1. HfZn3 [P4/mmm, tetragonal]: HSE06 hybrid DFT single-crystal elastic constant C33 113.2 GPa, single-crystal elastic constant C44 77.32 GPa, Poisson's ratio from the Hill-averaged bulk and shear moduli 0.278, polycrystalline longitudinal elastic wave velocity v_l 4.032 km s⁻¹, transverse sound velocity v_t of the polycrystalline aggregate 2.236 km s⁻¹, elastic Debye temperature θ_D 291.4 K
2. Ga3AlAs2Sb2 [P3m1, trigonal]: PET-OMat-S (machine-learned potential) single-crystal elastic constant C44 27.04 GPa, Poisson's ratio from the Hill-averaged bulk and shear moduli 0.246, empirical Vickers hardness estimate 4.784 GPa, polycrystalline longitudinal elastic wave velocity v_l 4.392 km s⁻¹, transverse sound velocity v_t of the polycrystalline aggregate 2.548 km s⁻¹, elastic Debye temperature θ_D 281.4 K